Interstitial O in monoclinic HfO2 in P21/c (net spin 0 μB at charge +2 and 1 μB at charge +1) was studied in HSE06 hybrid DFT (remark: a lower electronic state was found; the host also self-traps holes; such energies were too low in their lab check), where its vertical photoionisation energy for hole release from charge state +2 equals 4.90 eV.
Ge on Si's site in beta-Si3N4 in P63/m (net spin 0 μB at charge 0 and 1 μB at charge -1) was studied in r2SCAN meta-GGA (remark: one charge is never the lowest (negative U); such energies were too low in their lab check), where its vertical photoionisation energy for electron release from charge state -1 equals 1.67 eV and its vertical emission energy for recombination of a valence band hole with the defect in charge state -1 equals 3.32 eV.
Interstitial W in wurtzite GaN in P63mc (net spin 2 μB at charge +2 and 1 μB at charge +1, in a metastable form at charge +1) was studied in r2SCAN meta-GGA (remark: such energies were too low in their lab check), where its vertical photoionisation energy for electron release from charge state +1 equals 0.65 eV and its vertical emission energy for recombination of a valence band hole with the defect in charge state +1 equals 1.72 eV.
B on Ge's site next to a vacancy of Si in zinc-blende SiGe in F-43m (an ordered alloy, net spin 2 μB at charge -1 and 1 μB at charge -2) was studied in HISS (remark: the spin is unsure; the pair isn't bound at some charges; such values missed their lab check), where its vertical photoionisation energy for electron release from charge state -2 equals 0.38 eV, its vertical emission energy for recombination of a valence band hole with the defect in charge state -2 equals 0.97 eV and its vertical photoionisation energy for hole release from charge state -1 equals 1.33 eV.